Computed values

* H2O2-mediated cleavage of the Ge–N bond in aqueous solution (O–O bond preserved, oxidised germanium nitride surface modelled as a GeF3-NHGe(OH)3 cluster), 3 additional explicit H₂O, etchant at 1 mol L⁻¹, associative reaction path: ωB97M-V/SMD//B3LYP-D4 (remark: this method missed its lab check; no saddle was found, so a constrained structure stands in for it) relative free energy of TS6 (Ge-N scission, 25 °C, isolated reactants = 0) 3.5 kJ/mol
* the aqueous cleavage of the Si-N bond of Si(NH2)2(OH)-NHSiH3 (a cluster model of silicon nitride) by HF, 6 further explicit waters, etchant at 1 mol/L, associative path: r²SCAN-D4/SMD//B3LYP-D4 (remark: this method missed its lab check; in ωB97M-V/SMD it lies below a neighboring minimum, so is no barrier from that side) relative free energy of the H-transfer TS6 with respect to the isolated reactants at 25 °C -49.8 kJ/mol